Relaxed structures from a DFT study of a Si vacancy near the interface of Al2O3 on Si(001)

They can include metastable forms and reference structures, such as a clean host or a free molecule. Learned potentials proposed many of the starting structures, and made any amorphous part.

A periodic cell (Al54H4O93Si103, charge -4), relaxed in r2SCAN:
254
Lattice="10.8885 0 0 0 10.8885 0 0.0498 0.3116 31.9149" pbc="T T T"
O 4.046 7.079 0.105
Si 0.243 5.294 0.538
Si 6.008 10.433 0.518
Si 8.368 2.571 0.574
Si 5.118 5.914 0.568
Si 10.69 0.436 0.72
Si 2.558 3.196 0.712
Si 3.057 8.24 0.737
Si 7.736 8.77 0.662
Si 1.384 6.957 1.833
Si 6.872 1.337 1.866
Si 9.569 4.159 1.888
Si 6.816 6.973 1.871
Si 9.499 9.698 1.91
Si 1.429 1.55 1.977
Si 4.103 4.335 2.008
Si 4.314 9.681 2.022
Si 5.512 2.834 3.192
Si 8.217 5.593 3.199
Si 0.035 8.306 3.212
Si 2.851 0.16 3.272
Si 2.705 5.652 3.349
Si 8.211 0.138 3.385
Si 10.893 2.851 3.353
Si 5.553 8.279 3.411
Si 6.862 4.215 4.58
Si 9.559 6.964 4.62
Si 1.415 9.677 4.588
Si 4.167 1.534 4.657
Si 9.567 1.501 4.735
Si 1.377 4.243 4.69
Si 4.109 6.962 4.705
Si 6.891 9.649 4.765
Si 0.072 0.112 6.022
Si 2.751 2.852 6.021
Si 8.184 2.895 6.035
Si 5.493 5.567 5.992
Si 10.888 5.592 6.033
Si 2.754 8.337 6.025
Si 5.534 0.189 6.07
Si 8.281 8.322 6.09
Si 1.352 1.528 7.41
Si 4.12 4.223 7.358
Si 9.596 4.178 7.423
Si 6.859 6.938 7.377
Si 1.392 6.957 7.381
Si 4.132 9.69 7.384
Si 6.946 1.489 7.477
Si 9.563 9.765 7.466
Si 2.732 0.134 8.728
Si 5.495 2.884 8.712
Si 2.735 5.55 8.732
Si 8.203 5.559 8.734
Si 0.052 8.347 8.729
Si 5.535 8.352 8.745
Si 10.652 2.577 8.861
Si 8.586 0.515 8.994
Si 4.12 1.504 10.044
Si 1.287 4.107 9.96
Si 6.999 9.798 9.97
Si 6.869 4.188 10.124
Si 4.134 6.942 10.058
Si 9.565 6.974 10.06
Si 1.357 9.704 10.15
Si 8.291 2.655 11.22
Si 10.755 0.276 11.282
Si 5.554 0.171 11.351
Si 2.694 2.824 11.37
Si 0.017 5.544 11.354
Si 5.529 5.604 11.424
Si 2.746 8.282 11.409
Si 8.211 8.357 11.42
Si 9.45 4.19 12.619
Si 4.179 9.689 12.65
Si 1.33 1.439 12.737
Si 4.145 4.149 12.666
Si 6.873 1.529 12.775
Si 1.354 6.899 12.755
Si 6.909 6.967 12.826
Si 9.579 9.718 12.789
Si 10.818 2.917 13.996
Si 2.811 5.499 13.984
Si 2.833 10.992 14.037
Si 5.453 2.828 14.137
Si 10.847 8.258 14.144
Si 5.517 8.41 14.081
Si 8.153 0.143 14.225
Si 8.279 5.539 14.185
Si 4.138 6.955 15.248
Si 1.411 4.173 15.328
Si 1.428 9.641 15.348
Si 4.101 1.45 15.545
Si 9.497 1.643 15.505
Si 6.816 4.185 15.513
Si 9.576 6.916 15.683
Si 6.773 9.667 15.693
Si 0.479 0.6 16.388
Si 2.162 2.275 16.529
Si 5.678 5.888 16.633
Si 2.648 8.107 16.608
Si 0.498 5.783 16.736
Si 7.956 2.724 17.018
Si 7.95 8.077 17.033
Si 5.596 0.418 17.059
O 1.569 6.976 17.231
O 6.817 6.885 17.372
O 6.971 1.37 17.531
H 4.867 5.361 17.753
O 3.557 8.707 17.806
H 0.21 0.364 17.853
O 2.175 2.363 18.222
O 0.416 5.015 18.211
O 8.462 8.732 18.44
O 8.26 3.326 18.486
O 5.213 0.358 18.749
Al 1.591 0.846 19.214
Al 1.089 3.613 19.205
O 1.51 10.015 19.33
Al 7.007 0.891 19.376
Al 3.694 8.289 19.456
O 8.772 0.603 19.619
O 2.531 4.674 19.56
O 5.397 7.63 19.628
O 0.35 2.057 19.706
Al 1.164 6.046 19.679
O 5.471 4.677 19.841
O 7.929 5.616 19.857
Al 8.632 9.64 19.94
Al 6.269 6.178 19.963
O 2.241 7.465 20.044
Al 7.591 3.778 20.112
O 10.687 7.199 20.082
O 6.573 2.276 20.337
Al 4.43 0.214 20.391
Al 0.849 8.764 20.362
O 6.904 10.188 20.396
O 2.882 1.055 20.474
Al 3.925 4.421 20.543
Al 9.824 1.612 20.615
O 0.334 4.676 20.586
Al 9.115 6.644 20.682
O 4.262 9.412 20.721
O 10.158 9.611 20.825
Al 5.999 8.722 20.978
O 8.072 8.103 21.103
O 9.061 3.148 21.16
O 4.13 3.037 21.623
O 6.116 6.594 21.768
O 5.185 0.735 21.942
Al 2.823 1.877 22.035
O 3.415 5.483 21.986
O 10.584 0.932 22.055
Al 5.843 2.493 22.061
O 6.922 4.044 22.068
Al 10.422 4.442 22.114
O 1.367 9.201 22.131
O 9.084 5.704 22.224
O 1.532 3.081 22.386
Al 10.64 10.036 22.52
Al 4.658 6.456 22.727
O 6.192 9.123 22.755
O 7.36 1.657 22.913
Al 2.174 4.628 22.944
Al 8.211 8.431 22.89
Al 6.654 10.919 22.882
Al 8.321 3.111 22.956
O 0.72 5.587 23.066
Al 7.22 5.572 23.077
O 9.994 8.294 23.2
O 2.18 0.872 23.328
O 3.976 7.942 23.27
O 8.336 10.203 23.259
O 10.069 3.181 23.434
Al 2.424 8.753 23.413
Al 0.439 1.831 23.483
Al 10.905 6.973 23.948
O 5.29 2.727 23.977
O 5.481 5.57 23.983
O 7.648 7.141 23.961
O 7.952 4.346 24.304
Al 4.98 9.167 24.276
O 10.749 10.802 24.254
O 2.992 4.116 24.406
O 5.724 10.822 24.501
O 1.464 7.825 24.581
Al 4.743 4.205 24.7
O 3.194 9.74 24.736
Al 9.127 10.48 24.838
Al 2.129 0.444 25.086
Al 5.069 1.418 25.095
O 1.04 2.066 25.279
O 10.241 6.153 25.362
Al 8.868 5.05 25.594
Al 7.394 7.668 25.648
O 3.437 1.57 25.71
O 5.705 8.279 25.652
O 8.538 9.044 25.703
Al 2.309 3.175 25.853
O 8.541 0.612 26.178
Al 2.003 8.439 26.197
O 7.712 6.085 26.446
O 1.431 10.22 26.446
O 4.477 4.339 26.482
O 1.845 4.934 26.495
O 5.868 2.018 26.57
O 9.872 4.207 26.809
O 3.467 7.43 26.772
Al 0.284 5.735 26.912
Al 3.37 5.692 27.074
Al 7.351 1.374 27.185
O 0.798 7.516 27.173
Al 5.181 8.101 27.425
Al 8.216 9.749 27.367
Al 4.713 2.865 27.687
O 7.25 8.277 27.683
O 2.718 2.913 27.754
Al 0.413 10.841 27.779
O 9.925 9.711 27.946
Al 9.681 2.966 28.006
O 7.962 2.651 28.18
Al 7.615 6.576 28.176
O 7.046 10.885 28.213
O 10.605 1.498 28.343
O 5.651 6.536 28.271
O 4.689 9.434 28.365
O 9.445 6.867 28.509
Al 10.638 8.123 28.473
O 0.534 5.222 28.671
O 4.421 1.353 28.77
O 3.312 5.278 28.859
O 1.809 10.931 28.942
Al 2.691 1.542 28.963
O 5.598 3.782 28.952
Al 1.904 4.193 28.982
Al 5.448 10.752 29.144
O 7.965 5.217 29.291
Al 4.999 5.404 29.446
Al 7.277 3.635 29.55
Al 9.823 5.4 29.631
O 9.926 3.518 29.674
O 0.576 8.601 29.848
O 1.629 2.665 29.913
Al 10.827 2.06 30.237
Al 1.409 9.94 30.41
O 5.708 10.923 30.844
O 0.401 0.414 31.046
O 5.54 5.553 31.047
O 7.554 3.149 31.15
O 10.321 6.025 31.152
H 8.19 8.708 31.178
H 3.424 2.899 31.527
O 2.66 9.573 31.473
O 9.788 1.978 31.85
O 1.508 4.559 31.901

A periodic cell (Al54H4O93Si103, charge -3, net moment 1 μB), relaxed in r2SCAN:
254
Lattice="10.8885 0 0 0 10.8885 0 0.0498 0.3116 31.9149" pbc="T T T"
O 1.502 4.291 0.018
O 4.07 7.107 0.114
Si 0.276 5.33 0.548
Si 6.039 10.465 0.533
Si 8.401 2.609 0.587
Si 5.143 5.941 0.567
Si 10.734 0.468 0.73
Si 2.603 3.233 0.725
Si 3.08 8.27 0.737
Si 7.776 8.806 0.689
Si 1.411 7.002 1.848
Si 6.913 1.372 1.889
Si 9.608 4.199 1.904
Si 6.843 6.998 1.871
Si 9.534 9.744 1.942
Si 1.472 1.591 1.988
Si 4.152 4.366 2.026
Si 4.336 9.708 2.022
Si 5.582 2.88 3.22
Si 8.248 5.626 3.207
Si 0.082 8.375 3.238
Si 2.883 0.193 3.277
Si 2.735 5.681 3.348
Si 8.261 0.194 3.421
Si 0.046 2.892 3.369
Si 5.574 8.301 3.403
Si 4.2 1.575 4.642
Si 6.948 4.242 4.635
Si 9.601 7 4.604
Si 1.447 9.759 4.639
Si 1.416 4.279 4.708
Si 4.135 6.987 4.704
Si 6.916 9.677 4.743
Si 9.624 1.557 4.779
Si 5.541 0.196 6.04
Si 2.801 2.875 6.023
Si 0.024 5.641 6.03
Si 5.52 5.582 5.985
Si 2.773 8.361 6.019
Si 0.168 0.264 6.116
Si 8.339 2.983 6.136
Si 8.286 8.332 6.06
Si 6.923 1.561 7.402
Si 4.132 4.268 7.356
Si 1.439 6.963 7.374
Si 6.867 6.951 7.36
Si 4.148 9.697 7.37
Si 9.651 9.737 7.387
Si 1.431 1.718 7.573
Si 9.789 4.265 7.582
Si 2.774 0.154 8.704
Si 5.477 2.888 8.71
Si 2.587 5.399 8.741
Si 8.226 5.603 8.71
Si 0.061 8.321 8.726
Si 5.471 8.286 8.718
Si 8.341 0.245 8.775
Si 0.757 3.579 9.386
Si 9.775 1.701 10.047
Si 4.045 6.845 9.998
Si 6.896 9.691 10.019
Si 4.117 1.504 10.059
Si 6.863 4.224 10.07
Si 9.564 6.972 10.077
Si 1.397 9.686 10.095
Si 0.045 5.401 11.144
Si 2.535 2.841 11.159
Si 5.523 0.154 11.358
Si 8.196 2.819 11.423
Si 5.474 5.572 11.406
Si 2.731 8.234 11.385
Si 8.19 8.314 11.432
Si 10.884 0.147 11.462
Si 4.03 4.096 12.553
Si 1.303 6.804 12.646
Si 4.158 9.645 12.636
Si 9.524 4.297 12.667
Si 1.41 1.501 12.766
Si 6.822 1.468 12.819
Si 6.861 6.934 12.819
Si 9.508 9.662 12.841
Si 2.785 5.479 13.928
Si 10.824 2.924 14.01
Si 2.835 10.956 14.032
Si 5.381 2.843 14.084
Si 10.86 8.197 14.101
Si 5.496 8.389 14.081
Si 8.242 5.543 14.203
Si 8.138 11.021 14.271
Si 4.108 6.922 15.219
Si 1.424 4.17 15.328
Si 1.413 9.612 15.324
Si 4.09 1.44 15.523
Si 9.494 1.646 15.511
Si 6.771 4.162 15.489
Si 9.569 6.909 15.67
Si 6.746 9.647 15.7
Si 0.469 0.575 16.374
Si 2.154 2.263 16.525
Si 5.653 5.872 16.618
Si 2.642 8.087 16.591
Si 0.495 5.771 16.732
Si 7.926 2.717 17.005
Si 7.94 8.063 17.022
Si 5.576 0.403 17.061
O 1.553 6.973 17.214
O 6.808 6.868 17.324
O 6.95 1.358 17.512
H 4.849 5.354 17.747
H 0.197 0.321 17.831
O 3.563 8.684 17.779
O 2.174 2.343 18.211
O 0.408 5.003 18.2
O 8.467 8.714 18.42
O 8.233 3.332 18.46
O 5.185 0.36 18.734
Al 1.594 0.838 19.227
Al 1.078 3.606 19.206
O 1.517 10.008 19.309
Al 7.002 0.883 19.373
Al 3.699 8.278 19.439
O 8.767 0.599 19.602
O 2.52 4.661 19.558
O 5.404 7.623 19.61
O 0.341 2.045 19.685
Al 1.159 6.038 19.685
O 5.454 4.677 19.834
O 7.922 5.613 19.851
Al 8.631 9.629 19.924
Al 6.261 6.168 19.981
O 2.241 7.458 20.023
Al 7.593 3.773 20.109
O 10.686 7.194 20.076
O 6.568 2.274 20.325
O 6.897 10.171 20.35
Al 4.423 0.208 20.396
Al 0.852 8.76 20.353
O 2.876 1.052 20.483
Al 3.915 4.418 20.547
Al 9.819 1.602 20.609
O 0.317 4.669 20.575
Al 9.114 6.635 20.682
O 4.261 9.402 20.704
O 10.161 9.613 20.805
Al 5.999 8.716 20.969
O 9.055 3.138 21.146
O 8.075 8.102 21.094
O 4.128 3.032 21.623
O 6.111 6.602 21.767
O 5.197 0.727 21.931
O 10.594 0.929 22.04
Al 2.812 1.886 22.04
O 3.412 5.484 21.986
Al 5.843 2.491 22.058
O 6.921 4.046 22.061
Al 10.432 4.436 22.118
O 1.37 9.201 22.119
O 9.084 5.694 22.221
O 1.526 3.092 22.383
Al 10.639 10.034 22.509
Al 4.655 6.458 22.73
O 6.197 9.128 22.744
O 7.361 1.659 22.907
Al 8.21 8.435 22.885
Al 6.655 10.922 22.892
Al 8.32 3.114 22.953
Al 2.176 4.631 22.954
O 0.721 5.592 23.06
Al 7.222 5.572 23.081
O 9.996 8.297 23.187
O 2.179 0.876 23.329
O 3.978 7.948 23.267
O 8.34 10.206 23.253
O 10.066 3.171 23.428
Al 2.427 8.761 23.409
Al 0.43 1.815 23.492
Al 10.909 6.981 23.945
O 5.296 2.728 23.976
O 5.485 5.571 23.98
O 7.651 7.145 23.959
O 10.745 10.818 24.242
O 7.957 4.348 24.304
Al 4.983 9.17 24.277
O 2.998 4.119 24.411
O 5.729 10.825 24.502
O 1.467 7.835 24.577
Al 4.752 4.206 24.704
O 3.2 9.747 24.731
Al 9.127 10.49 24.834
Al 2.145 0.451 25.09
Al 5.08 1.423 25.101
O 1.048 2.067 25.284
O 10.251 6.156 25.359
Al 8.875 5.054 25.594
Al 7.402 7.676 25.648
O 3.448 1.576 25.711
O 5.713 8.287 25.653
O 8.547 9.053 25.7
Al 2.317 3.177 25.857
O 8.548 0.623 26.176
Al 2.009 8.447 26.196
O 7.725 6.094 26.448
O 1.439 10.229 26.444
O 4.493 4.348 26.485
O 1.858 4.938 26.506
O 5.881 2.026 26.575
O 9.881 4.216 26.812
O 3.476 7.444 26.774
Al 0.294 5.743 26.911
Al 3.387 5.705 27.073
Al 7.365 1.385 27.191
O 0.805 7.525 27.173
Al 5.195 8.116 27.431
Al 8.229 9.759 27.366
Al 4.732 2.878 27.695
O 7.261 8.287 27.681
O 2.732 2.918 27.755
Al 0.424 10.859 27.776
O 9.938 9.726 27.946
Al 9.692 2.982 28.016
O 7.974 2.661 28.192
Al 7.628 6.588 28.179
O 7.063 10.895 28.219
O 5.664 6.547 28.272
O 10.621 1.516 28.353
O 4.709 9.444 28.384
O 9.454 6.886 28.523
Al 10.651 8.139 28.476
O 0.541 5.231 28.673
O 4.438 1.366 28.783
O 3.327 5.289 28.858
O 1.819 10.949 28.944
Al 2.708 1.556 28.97
O 5.614 3.794 28.964
Al 1.918 4.205 28.963
Al 5.47 10.766 29.156
O 7.98 5.23 29.298
Al 5.013 5.417 29.447
Al 7.294 3.648 29.561
Al 9.838 5.419 29.639
O 9.937 3.531 29.688
O 1.651 2.688 29.922
O 0.588 8.618 29.853
Al 10.85 2.082 30.239
Al 1.424 9.956 30.408
O 5.747 10.949 30.858
O 5.555 5.575 31.049
O 0.42 0.436 31.057
O 7.581 3.173 31.167
O 10.349 6.04 31.161
H 8.252 8.76 31.21
H 3.456 2.932 31.536
O 2.676 9.602 31.476
O 9.827 2.014 31.887

A periodic cell (Al54H4O93Si103, charge -3, net moment 1 μB), relaxed in r2SCAN:
254
Lattice="10.8885 0 0 0 10.8885 0 0.0498 0.3116 31.9149" pbc="T T T"
O 1.428 4.287 0.016
O 4.013 7.126 0.125
Si 0.214 5.338 0.547
Si 5.964 10.469 0.527
Si 8.336 2.603 0.584
Si 5.083 5.951 0.563
Si 10.669 0.465 0.725
Si 2.531 3.238 0.727
Si 3.02 8.285 0.75
Si 7.699 8.805 0.667
Si 6.811 1.378 1.883
Si 9.546 4.192 1.891
Si 1.348 7.02 1.853
Si 6.778 7.006 1.866
Si 9.457 9.733 1.919
Si 1.405 1.587 1.99
Si 4.075 4.385 2.016
Si 4.267 9.727 2.044
Si 5.436 2.866 3.228
Si 8.184 5.62 3.181
Si 0.016 8.398 3.244
Si 2.801 0.205 3.312
Si 2.678 5.704 3.348
Si 8.167 0.176 3.384
Si 10.868 2.888 3.366
Si 5.511 8.306 3.402
Si 6.827 4.249 4.564
Si 9.534 6.998 4.58
Si 9.543 1.509 4.725
Si 4.027 1.622 4.733
Si 1.384 4.277 4.686
Si 4.071 7.016 4.716
Si 1.339 9.811 4.687
Si 6.831 9.684 4.751
Si 5.43 0.211 6.035
Si 8.191 2.936 5.988
Si 5.471 5.591 5.968
Si 10.873 5.627 5.978
Si 8.227 8.317 6.033
Si 2.704 8.405 6.026
Si 0.093 0.371 6.193
Si 2.545 2.865 6.189
Si 9.752 4.067 7.338
Si 4.116 4.223 7.305
Si 6.858 6.922 7.348
Si 9.623 9.698 7.323
Si 6.869 1.532 7.368
Si 1.397 6.956 7.355
Si 3.985 9.819 7.41
Si 0.748 2.196 8.091
Si 8.273 0.144 8.702
Si 5.474 2.879 8.698
Si 8.302 5.503 8.656
Si 2.792 5.566 8.693
Si 0.067 8.336 8.711
Si 5.453 8.347 8.684
Si 2.543 0.362 8.768
Si 1.437 3.993 9.829
Si 9.819 1.491 9.892
Si 6.922 4.182 10.036
Si 9.62 6.914 10.022
Si 6.91 9.64 10.023
Si 4.151 1.471 10.059
Si 4.171 6.911 10.052
Si 1.437 9.657 10.113
Si 0.131 5.463 11.236
Si 8.331 2.779 11.313
Si 5.582 0.138 11.359
Si 2.795 2.84 11.375
Si 5.599 5.571 11.408
Si 2.804 8.246 11.412
Si 8.261 8.268 11.408
Si 0.044 10.992 11.461
Si 9.594 4.246 12.646
Si 4.215 4.153 12.679
Si 1.411 6.835 12.71
Si 4.221 9.656 12.659
Si 1.441 1.491 12.786
Si 6.936 1.457 12.777
Si 6.941 6.935 12.833
Si 9.556 9.64 12.839
Si 10.882 2.913 14.026
Si 2.866 5.486 13.983
Si 2.89 10.966 14.032
Si 5.526 2.82 14.115
Si 0.03 8.208 14.11
Si 5.561 8.387 14.084
Si 8.327 5.538 14.173
Si 8.195 11.006 14.267
Si 1.485 4.156 15.34
Si 4.19 6.93 15.253
Si 1.486 9.61 15.322
Si 4.153 1.44 15.522
Si 9.552 1.628 15.516
Si 6.895 4.157 15.495
Si 9.633 6.906 15.659
Si 6.8 9.651 15.702
Si 0.536 0.561 16.366
Si 2.207 2.248 16.515
Si 5.746 5.856 16.608
Si 2.704 8.089 16.593
Si 0.553 5.776 16.718
Si 5.626 0.402 17.048
Si 8 2.7 17.014
Si 7.998 8.061 17.01
O 1.611 6.974 17.201
O 6.875 6.865 17.329
O 6.994 1.363 17.514
H 4.961 5.288 17.725
H 0.226 0.291 17.812
O 3.592 8.707 17.791
O 2.203 2.351 18.201
O 0.431 5.02 18.189
O 8.523 8.713 18.406
O 8.301 3.315 18.471
O 5.222 0.363 18.723
Al 1.616 0.835 19.205
Al 1.09 3.606 19.188
O 1.523 10.006 19.312
Al 7.026 0.88 19.371
Al 3.718 8.272 19.443
O 8.791 0.594 19.598
O 2.524 4.662 19.563
O 5.422 7.612 19.61
O 0.362 2.041 19.67
Al 1.169 6.035 19.691
O 5.447 4.677 19.832
O 7.933 5.599 19.852
Al 8.653 9.625 19.915
Al 6.272 6.154 19.991
O 2.256 7.456 20.022
Al 7.636 3.761 20.109
O 10.699 7.192 20.082
O 6.594 2.276 20.317
O 6.922 10.164 20.338
Al 4.442 0.209 20.378
Al 0.864 8.759 20.355
O 2.893 1.048 20.47
Al 3.917 4.414 20.55
Al 9.845 1.596 20.601
O 0.314 4.664 20.561
Al 9.128 6.626 20.681
O 4.283 9.404 20.696
O 10.171 9.607 20.809
Al 6.019 8.716 20.957
O 8.083 8.092 21.086
O 9.079 3.128 21.152
O 4.135 3.025 21.62
O 6.121 6.589 21.773
O 5.218 0.725 21.913
O 10.609 0.924 22.037
Al 2.815 1.881 22.028
Al 5.855 2.489 22.048
O 3.417 5.48 21.989
O 6.936 4.039 22.057
Al 10.44 4.425 22.111
O 1.377 9.197 22.121
O 9.094 5.687 22.22
O 1.529 3.09 22.372
Al 10.646 10.029 22.509
Al 4.662 6.453 22.731
O 6.207 9.124 22.735
O 7.369 1.656 22.909
Al 8.214 8.43 22.878
Al 6.663 10.92 22.887
Al 8.33 3.108 22.957
Al 2.179 4.627 22.951
O 0.725 5.587 23.053
Al 7.226 5.565 23.078
O 9.999 8.292 23.185
O 8.345 10.202 23.249
O 2.186 0.878 23.326
O 3.982 7.945 23.261
O 10.074 3.168 23.433
Al 2.428 8.751 23.411
Al 0.437 1.813 23.489
Al 10.907 6.972 23.939
O 5.296 2.723 23.971
O 5.486 5.564 23.982
O 7.655 7.139 23.953
O 10.747 10.811 24.243
O 7.958 4.342 24.302
Al 4.983 9.168 24.267
O 2.993 4.113 24.409
O 5.725 10.822 24.491
O 1.465 7.826 24.577
Al 4.748 4.199 24.7
O 3.197 9.742 24.73
Al 9.128 10.482 24.832
Al 2.142 0.446 25.087
Al 5.075 1.419 25.094
O 1.044 2.061 25.281
O 10.245 6.154 25.355
Al 8.868 5.055 25.591
Al 7.397 7.671 25.639
O 5.707 8.281 25.641
O 3.444 1.573 25.71
O 8.543 9.045 25.697
Al 2.309 3.173 25.854
O 8.536 0.61 26.176
Al 2.001 8.444 26.195
O 7.714 6.091 26.441
O 1.433 10.227 26.444
O 4.477 4.34 26.481
O 1.843 4.934 26.503
O 5.87 2.02 26.571
O 9.87 4.216 26.81
O 3.467 7.437 26.763
Al 0.281 5.743 26.911
Al 3.374 5.7 27.066
Al 7.352 1.379 27.188
O 0.796 7.524 27.174
Al 5.182 8.111 27.417
Al 8.215 9.757 27.36
Al 4.714 2.869 27.687
O 7.245 8.286 27.675
O 2.711 2.914 27.752
Al 0.408 10.86 27.768
O 9.925 9.724 27.941
Al 9.675 2.983 28.011
O 7.958 2.661 28.181
Al 7.61 6.587 28.17
O 7.046 10.892 28.22
O 10.6 1.517 28.346
O 5.647 6.543 28.26
O 4.687 9.441 28.36
O 9.438 6.882 28.509
Al 10.635 8.137 28.473
O 0.522 5.229 28.674
O 4.415 1.362 28.772
O 3.307 5.287 28.85
O 1.793 10.949 28.947
Al 2.685 1.554 28.969
O 5.592 3.791 28.957
Al 1.899 4.201 28.953
Al 5.442 10.76 29.142
O 7.956 5.231 29.293
Al 4.992 5.416 29.437
Al 7.274 3.646 29.547
Al 9.813 5.42 29.632
O 9.908 3.531 29.685
O 1.624 2.688 29.916
O 0.561 8.613 29.857
Al 10.819 2.083 30.238
Al 1.382 9.962 30.41
O 5.678 10.936 30.85
O 5.505 5.594 31.045
O 0.369 0.438 31.053
O 7.531 3.167 31.156
O 10.297 6.054 31.157
H 8.15 8.749 31.183
H 3.4 2.941 31.547
O 2.627 9.623 31.491
O 9.765 2.008 31.884
